Simulation summary

1. IrLiRb2H6 (11-20) (space group P-3m1), film 5.9 angstroms in thickness: HSEsol+SOC ionization potential 4.39 eV
2. Ga2InP2Sb (010) (space group Cm), film 6.2 angstroms in thickness: vdW-DF ionization potential 5.07 eV
3. CuBiS2 (space group Fdd2), (100) surface, 7.6 Å film: HISS ionization potential 5.00 eV
4. TiBr2, sheet: TASK ionization potential 4.34 eV
5. Hf3Ti2S5Se5 (space group Cm), sheet, 1 layer: optB88-vdW ionization potential 5.86 eV
6. TlRbI2 (11-20) (space group R3m), film 7.4 angstroms in thickness: PBEsol ionization potential 4.93 eV
7. TiZrO4 (100) (space group P-421m), film 9.4 angstroms in thickness: PBEsol ionization potential 7.45 eV
8. Cs3H2F (space group I4/mmm), (100) surface, 6.5 Å film: r²SCAN ionization potential 2.83 eV
9. CdSe (001) (space group P42/mnm), film 10.8 angstroms in thickness: r²SCAN ionization potential 5.87 eV [experimental value: CdSe (wurtzite, P63mc): ionisation energy = 6.5 eV]
10. Bi2CaO6 (11-20) (space group P-31m), film 5.5 angstroms in thickness: HSE06 ionization potential 8.35 eV
11. ScLiSi2O6 pyroxene (001) (space group C2/c), film 10.1 angstroms in thickness: r²SCAN ionization potential 6.04 eV
12. ScI3, two-dimensional crystal: N12-SX ionization potential 6.74 eV
13. Ga2SSeTe (010) (space group Cm), film 5.8 angstroms in thickness: MS1 ionization potential 5.99 eV
14. Lu2S2Te (010) (space group Immm), film 7.8 angstroms in thickness: r²SCAN ionization potential 5.63 eV
15. ScCsS2 (11-20) (space group P63/mmc), film 5.7 angstroms in thickness: SOGGA ionization potential 3.75 eV
16. CdZn4O5 (space group I-4), (100) surface, 3.7 Å film: PBEsol ionization potential 6.35 eV
17. Bi2Sr3 (11-20) (space group P-3m1), film 8.4 angstroms in thickness: r²SCAN ionization potential 3.47 eV
18. GaIn4P4As (100) (space group Imm2), film 6.2 angstroms in thickness: LDA ionization potential 5.20 eV
19. ZnMgTe2 (010) (space group Pna21), film 4.4 angstroms in thickness: r²SCAN ionization potential 6.10 eV
20. CrBaO4 (100) (space group Pnma), film 4.5 angstroms in thickness: r²SCAN ionization potential 7.03 eV
21. anticotunnite Li2S (010), film 3.8 angstroms in thickness: r²SCAN ionization potential 4.47 eV
22. HgBeS2 (100) (space group Pna21), film 6.4 angstroms in thickness: PBEsol ionization potential 6.16 eV
23. Mn2MgO8, two-dimensional crystal: mTASK ionization potential 8.85 eV
24. NiMn2O8 (space group P-3), two-dimensional crystal, 1 monolayer: HSE06 ionization potential 8.89 eV
25. Sn2TeS6 (space group P-31m), two-dimensional crystal, 2 monolayers: TM ionization potential 6.00 eV
26. TeAsI (space group P21/m), two-dimensional crystal, 4 monolayers: r²SCAN+D3(BJ) ionization potential 5.54 eV
27. NbFr2SeBr5 (100) (space group I4mm), film 7.6 angstroms in thickness: r²SCAN ionization potential 6.30 eV
28. Cu2MgSiSe4 (100) (space group I-42m), film 5.7 angstroms in thickness: PBEsol (remark: doubtful: the cells may differ in a second way, such as a distortion that only some of them made, so their differences needn't come from the stated change) ionization potential 5.35 eV
29. NiO2, sheet: HSEsol ionization potential 9.91 eV
30. Ge2SnF8 (space group C2/m), sheet, 2 layers: LDA ionization potential 7.33 eV
31. Rb3BAs2 (110) (space group C2/c), film 13.0 angstroms in thickness: r²SCAN ionization potential 2.76 eV
32. PH4Br (space group P4/nmm), sheet, 3 layers: r²SCAN+D3(BJ) ionization potential 7.41 eV